Simulation summary

ethylenediamine-assisted hydrolysis of the Si–N bond in the silicon nitride cluster model Si(NHSiH3)2(OH)-NHSiH3 in aqueous solution, 3 additional explicit water molecules, 1 M etchant, associative mechanism / r2SCAN-D4/SMD//B3LYP-D4 (remark: this method missed its lab check; the change with temperature is unreliable; ωB97M-V's Si-N barriers are far below those from measured etch rates) / log10 of the Eyring rate per bond in s⁻¹ (80 °C, 1 mol/L of etchant): 2.3